DFT results

When Zr2TiNb3 (P-6m2) is calculated with DFT (r2SCAN), the E_form is 0.20 eV/atom. We ran DFT (PBEsol) on the (11-20) face of InGaSbAs (R3m) (4.3 Å film) and found that its surface formation energy is 0.45 J/m2. We ran SCAN on O_{i}⁰ in K2PtC2 (P-3m1) (30-atom cell) and found that its calculated max. energy gap near EF is 0.653 eV and its calculated occupied-unoccupied gap is 0.653 eV. We ran PBE+D3(BJ) on a sheet of BiSb3Se3Te3 (Pm) (2 layers) and found that its calculated smallest direct gap is 0.449 eV. We ran DFT (PBE) on Si2Ge3C3 (R3m) and found that its maximum zone-centre phonon frequency ω_max of the modelled cell is 643.9 cm-1 and its ΔE_mix vs. P-43m Si5C3 and P-43m Ge5C3 is 36.78 meV/atom. When the (11-20) face of CoNiSi4 (R-3m) (5.7 Å film) is calculated with MACE-MPA-0 (machine-learned potential), the surface formation energy is 1.40 J/m2. We ran hybrid DFT (HSE06) on Mn_{Zn} (site 2 of 3) in MgZn5O6 (R3) (1 in 10) and found that its calculated occupied-unoccupied gap is 1.951 eV, its total magnetization of the cell is 5 μB and its max. atomic spin moment ms is 4.498 μB. When the (110) face of AgCu2Al3 (P2/m) (9.5 Å film) is calculated with DFT (r2SCAN), the average nearest-neighbor distance is 2.455 Å, the height difference between the highest and lowest nuclei in the film is 7.646 Å and the minimum distance between any two atoms is 2.414 Å.